Simulation summary

## osmium disilicide (#64), (001)-oriented surface, 10.3 Å film
TM results
remark: doubtful
WF: 4.93 eV

## ordered Si0.5Ge0.25Sn0.25 (#1), antimony replacing tin (Sb_Sn) (next to 4 Si), 1 in 8
HSE results
remark: doubtful: it includes the strain energy of another functional's geometry
ΔE_sub: 0.35 eV